Simulation summary

1. bond cleavage in Ta(NH₂)F₄* yielding Ta(NH₂)F₃* + F* on ε-TaN(101̄1) terminated by N atoms: rev-vdW-DF2 (remark: this method puts whole depositions too far uphill) reaction energy (each species adsorbed separately) -1.00 eV
2. Si(100)-(2×1):F with one F on each dimer atom, etch step (*Si)2(*SiF)Si• + SF6(g) → (*Si)2(*SiF)SiF + SF5(g) (the dangling bond taking F from SF6), periodic surface cell, 1.18 nm² in area: HSE06-D3(BJ)//r2SCAN+rVV10 with a ωB97M-V cluster correction (remark: not checked against measurements; its electronic state is in doubt) reaction energy (from the separated reactants to the adsorbed products, before desorption) -1.52 eV, desorption energy of the gaseous product 0.24 eV
3. OH-terminated α-cristobalite SiO₂(101), 4.9 single SiOH/nm², reaction O-SiH2I* + OH → O-SiH2(OH)* + I (ligand's substitution by a radical; following O-H* + SiH2I2 → O-SiH2I* + HI; the grafted Si is bonded to one O of the surface), slab model with a 1.63 nm² lateral cell: HSE06-D3(BJ)//r2SCAN+rVV10 with a CCSD(T) cluster correction (remark: not checked against measurements) reaction energy (from the separated reactants to the separated products) -2.20 eV, reaction energy (from the separated reactants to the adsorbed products, before desorption) -2.37 eV, desorption energy of the gaseous product 0.17 eV
4. the reaction CHNH2* → CHNH* + H* on Si-terminated tetragonal MoSi2(112): rev-vdW-DF2 (remark: not checked against measurements; the surface itself rearranges) reaction energy (each species adsorbed separately) -0.22 eV
5. amorphous HfO2, reaction Hf-O + CH3OH → Hf-OCH3 + H-O of one molecule with one Hf-O bond, at one 2.12 Å bond picked as typical, with the attacked Hf bonded to 6 O, and the leaving O to 4 Hf at angles of 89°, 102° and 137° to the bond: r2SCAN+rVV10 (remark: this method missed its lab check on reaction energies; a learned potential made the glass; other bonds change too; the search is unsure in glasses with a metal; the molecule falls apart with no barrier) reaction energy (from the free gas and the empty glass, negative if favourable) 3.35 eV
6. hybrid organosilica glass (SiCOH) with CH₂ substituted for one in four bridging oxygens (simulation cell Si₃₂C₁₆O₄₈H₃₂), reaction Si-C + H2O → Si-OH + H-C of one molecule with one Si-C bond, single typical site: bond length 1.86 Å, Si under attack with 3 O and 1 C neighbors, departing C with 2 H and 2 Si neighbors and angles to the bond of 106°, 109° and 117°: PBE0-D3(BJ) on r2SCAN+rVV10 geometries (remark: the same calculation in r2SCAN+rVV10 missed its lab check on reaction energies; the glass is a bond-switching model) reaction energy (from the free gas and the empty glass, negative if favourable) -0.21 eV
7. non-crystalline RuO₂ skin on Ru(0001) carrying 3.8 OH groups per nm² (native oxide of ruthenium, modelled), reaction Ru(EtCp)2 → C14H17Ru* + H* (by C-H scission, on the surface's metal atoms; Ru(EtCp)2 = bis(ethylcyclopentadienyl)ruthenium) at a full inhibitor layer of (dimethylamino)trimethylsilane (bound by SiMe3(NMe2) + H* → SiC3H9* + C2H7N; 2.5 per nm²), less one molecule per cell,, 1.57 nm² of surface per supercell: optB88-vdW//r2SCAN+rVV10 (remark: not checked against measurements; its electronic state is in doubt; one patch of a glass that a learned potential made; other bonds change too) reaction energy (from the separated reactants to the adsorbed products) -0.42 eV
8. *CH₂CH → *CH₂ + *CH on the Si-terminated (101̄2) facet of NbSi₂: r2SCAN+rVV10//rev-vdW-DF2 (remark: not checked against measurements) reaction energy (each species adsorbed separately) -0.33 eV
9. otherwise clean Si(001)-2×1, with one P atom just under the site, reaction H* + H* → H2(g) (recombinative desorption) at the two atoms of one dimer (Si-H and Si-H), 2.36 nm² cell: HSE06-D3(BJ)//r2SCAN+rVV10 (remark: not checked against measurements; its electronic state is in doubt) reaction energy (to the separated products) 2.15 eV, reaction energy (to the adsorbed products, before desorption) 2.04 eV, desorption energy of the gaseous product 0.12 eV
10. Mo(110) surface, no adsorbates or surface termination groups, reaction F* + H* → HF (ligand's removal by adsorbed hydrogen; following HF → F* + H*), slab model with a 1.12 nm² lateral cell: rev-vdW-DF2//r2SCAN+rVV10 (remark: not checked against measurements) reaction energy (to the separated products) 2.00 eV, reaction energy (to the adsorbed products, before desorption) 1.69 eV, desorption energy of the gaseous product 0.31 eV
11. C₂H₆* → 2 CH₃* on the Si-terminated (112) surface of tetragonal WSi₂: rev-vdW-DF2 (remark: not checked against measurements) reaction energy (each species adsorbed separately) -1.35 eV
12. surface reaction AlCl2I* → AlCl2* + I* on the Al-terminated γ-TiAl(110) surface: optB88-vdW//rev-vdW-DF2 (remark: this method puts whole depositions too far uphill) reaction energy (each species adsorbed separately) 0.04 eV
13. loss of one H atom from adsorbed CH₃NHCH₂CH₂N(CH₃)CH₃ to the Ni/Si-terminated NiSi(111) surface, leaving CH₃N(CH₃)CH₂CH₂NCH₃* and H*: optB88-vdW//rev-vdW-DF2 (remark: not checked against measurements) reaction energy (each species adsorbed separately) -0.77 eV
14. CH₃NCCH₂* + O* → CH₂CNCH₂* + OH* step on the (111) surface of Cu: r2SCAN+rVV10//rev-vdW-DF2 (remark: not checked against measurements) reaction energy (each species adsorbed separately) -0.21 eV
15. amorphous Al₂O₃ with 7.2 OH/nm², reaction [C5H7O2]* + Mo(C6H6)2 → [C5H7O2]Mo(C6H6)* + C6H6 at a full inhibitor layer of acetylacetone (enol) (bound by Hacac + OH* → C5H7O2* + H2O; 3.6 per nm²), less one molecule per cell,, 1.11 nm² of surface per supercell: rev-vdW-DF2//r2SCAN+rVV10 (remark: not checked against measurements; a structure isn't fully relaxed; one patch of a glass that a learned potential made; the slab has a lower form) reaction energy (from the separated reactants to the adsorbed products) 0.62 eV, reaction energy (from the separated reactants to the separated products) 0.85 eV
16. otherwise uncovered (101̄0) GaN at a lateral lattice strain of −3.0%, reaction CH3* + H* → CH4(g) (recombinative desorption) at two bonded surface atoms (Ga-CH3 and N-H), slab model with a 1.24 nm² lateral cell: rev-vdW-DF2//r2SCAN+rVV10 (remark: not checked against measurements) reaction energy (to the separated products) 1.57 eV, reaction energy (to the adsorbed products, before desorption) 1.37 eV, desorption energy of the gaseous product 0.19 eV
17. β-Si₃N₄(0001) with 6.0 × 10¹⁴ NH₂/cm² and 6.0 × 10¹⁴ NH/cm², etch step (*N)2SiF2 + H2S(g) → (*N)SiF2(SH) + *NH (H2S breaking the Si-N back bond; once the site has reacted with 1 HF; the site also has a dative bond to *NH2), simulation box with 1.50 nm² in-plane area: rev-vdW-DF2//r2SCAN+rVV10 (remark: not checked against measurements; other bonds change too) reaction energy (from the separated reactants to the product, at the best site found) -0.56 eV
18. CH₃CH* → CH₃C* + H* on the Si-terminated C54-TiSi₂(111) surface: optB88-vdW//rev-vdW-DF2 (remark: not checked against measurements) reaction energy (each species adsorbed separately) 0.14 eV
19. reaction Mo(N(CH3)2)(NH2)* → Mo(N(CH3)2)* + NH2* on Mo/N-terminated β-Mo2N(001): optB88-vdW//rev-vdW-DF2 (remark: this method puts whole depositions too far uphill) reaction energy (each species adsorbed separately) 0.92 eV
20. the reaction SiCl2* → SiCl* + Cl* on Rh(111): RPBE//rev-vdW-DF2 (remark: not checked against measurements) reaction energy (each species adsorbed separately) -0.44 eV
21. reaction Ni(dmap)* → Ni* + dmap* on Ni-terminated δ-Ni2Si(100) (axes b < a < c), dmap: 1-dimethylamino-2-propoxide: r2SCAN+rVV10//rev-vdW-DF2 (remark: this method puts whole depositions too far uphill) reaction energy (each species adsorbed separately) -0.13 eV
22. reaction CO* → C* + O* on Si-terminated IrSi(011) (axes b < a < c): rev-vdW-DF2 (remark: not checked against measurements) reaction energy (each species adsorbed separately) 1.82 eV
23. fluorine-passivated β-Ga₂O₃(010) with 11.6 fluorine atoms per nm², ligand transfer F* + CCl4 → Cl* + CFCl3, which hands Cl to a top Ga atom (originally bonded to 3 F and 2 O), periodic surface cell, 1.37 nm² in area: ωB97M-V//r2SCAN+rVV10 (remark: not checked against measurements; the ligand ends on another atom; the surface is metastable, as it has a lower form) reaction energy (from the separated reactants to the separated products) -0.59 eV
24. H-transfer step from adsorbed CH₃CC to the Ru(101̄5) surface, CH₃CC* → CH₂CC* + H*: r2SCAN+rVV10//rev-vdW-DF2 (remark: not checked against measurements) reaction energy (each species adsorbed separately) -0.33 eV